rev-vdW-DF2//r2SCAN+rVV10 gives a neutral S atom on P's site in bare InP (001) slab with a mixed-dimer 2×4 reconstruction (2.77 nm² cell) (remark: r2SCAN+rVV10 missed its lab check; includes a rearrangement of the surface) a segregation energy from the seventh atomic layer to the fifth atomic layer (negative if favourable) of -0.15 eV.